{"compound": "niobium trialuminide", "space_group": "I4/mmm", "system": "vacancy-mediated K diffusion, on Al's site, paired with a vacancy of Al", "method": "r2SCAN", "potassium Bader net charge in the minimum-energy state [e]": 0.48, "magnetic moment of the potassium atom in the minimum-energy configuration [μ_B]": 0, "ground-state relaxation volume [Å3]": 8.4, "shortest K-Nb distance in the lowest-energy state [Å]": 2.62, "shortest K-Al distance in the lowest-energy state [Å]": 2.85}
{"compound": "added K atom in a-Pd80Si20", "system": "relaxed from the largest voids, mean over sites", "method": "r2SCAN", "remark": "a learned potential made the glass", "QB(K) at the TS of the lowest-Ea hop [e]": 0.65, "Bader volume of K at the saddle point of the lowest-barrier hop [Å3]": 14.1, "on-site magnetic moment of potassium at the saddle point of the lowest-activation-energy hop [μ_B]": 0, "distance from K to its nearest atom at the easiest hop's saddle [Å]": 2.71}
{"compound": "TiSi2", "space_group": "Fddd", "system": "K on Si's site", "method": "r2SCAN", "net Bader charge of potassium [e]": 0.45, "K magnetic moment [μ_B]": 0, "V_rel [Å3]": 15.3, "d_min(K-Ti) [Å]": 2.66, "d_min(K-Si) [Å]": 2.80}